Li2ZnSiS4 (I-42m) by WC -> volume 19.0 Å³/atom
KRbLi2Cd2O4 (Cm) by MACE-MPA-0 (machine-learned potential) -> volume 15.8 Å³/atom
YAl3O6 (R3) by DFT (PBEsol) -> volume 9.6 Å³/atom
InAlN2 (R-3m) by PET-OMat-S (machine-learned potential) -> volume 10.7 Å³/atom
Ba2HfS2Se2 (I4/mmm) by PET-OMat-S (machine-learned potential) -> volume 29.3 Å³/atom
ordered In0.75Al0.25P (I-42m) by hybrid DFT (HSE06) -> volume 24.2 Å³/atom
CuAl5 (P2/m) by DFT (PBEsol) -> volume 15.3 Å³/atom
Rb2ThPbS4 (P2/m) by DFT (PBEsol) -> volume 29.3 Å³/atom
ordered Cd0.5Zn0.5S (I-42d) by BLYP -> volume 24.6 Å³/atom
CdHg3S3Te (Pmn21) by hybrid DFT (HSE06) -> volume 28.0 Å³/atom
WPt (P4/nmm) by HSEsol -> volume 15.1 Å³/atom
CaCoOS (Cmc21) by HISS -> volume 17.2 Å³/atom
RbCl2 (I4/mmm) by B1WC -> volume 36.1 Å³/atom
Ga6P2AsSb3 (P3m1) by AM05 -> volume 24.8 Å³/atom
Mg3MoP4 (Pmn21), ε_[100] = -0.5%, uniaxial by hybrid DFT (HSE06) -> volume 23.6 Å³/atom
BaMgO2 (P4/nmm) by SevenNet-l3i5 (machine-learned potential) -> volume 15.7 Å³/atom